Simulation summary

(11-20)-oriented Al3CuAg surface (space group #156), 6.3 Å film | DFT-PBEsol | surface energy: 1.0 J/m2
Zn3Hg2MgS6 (space group #8), neutral S monovacancy (site 5 of 6), 24-atom cell | HSE06@PBE | calculated widest gap near the Fermi level: 1.932 eV | calculated gap between filled and empty levels: 1.932 eV
MgHg2 (space group I4/mmm), (101) surface, 10.5 Å film | MS2 (remark: doubtful) | density of states within about 0.2 eV of the Fermi level: 0.342 states/eV per atom
AlGa3P4 (space group #121) | revPBE+D3(BJ) (remark: doubtful: it includes the strain energy of another functional's geometry) | formation energy: -0.4 eV/atom